First-principles data

When Mo substituting for Ta (Mo(Ta)) in Na₂LiTaS₄ in P4̄2m (1 in 4) is calculated with HSE06 hybrid DFT, the substitution energy is 2.47 eV.
When a neutral missing Ga atom (v(Ga)) (site 4 of 7) in Ga₇AlP₈ in R3m (48-atom cell, from the pure elements) is calculated with DFT (PBEsol), the ΔE_f is 4.31 eV.
We ran HSE06 hybrid DFT on VMo₄Si₃ in I4/mcm and found that its near-Fermi-level density of states (DOS, window half-width ≈ 0.4 eV) is 0.456 states/eV per atom.
When C substituting for N (C(N)) in Sr₄N₂HBr in R3̄m (1 in 8) is calculated with r2SCAN+D4, the total spin magnetic moment of the cell is 1 μB and the maximum local spin moment is 0.644 μB.